First-principles data

Crystal & Case & Theory & Remark & Gallium-69 contact hyperfine constant [MHz] & ⁶⁹Ga anisotropic hyperfine parameter b (A∥ = a + 2b) [MHz] \\
\hline
GaN (gallium nitride) & complex of the nitrogen self-interstitial and silicon incorporated on the gallium sublattice, charge +1, spin 1/2, about Cs symmetry, nucleus: Ga with 4 N at 1.93 to 1.95 Å, 4.55 Å from the atom with the most spin, mean of 2 alike & DD-PBE0 on HSE06 geometries & the isotropic part lacks core polarization & 7.16 & 1.53 \\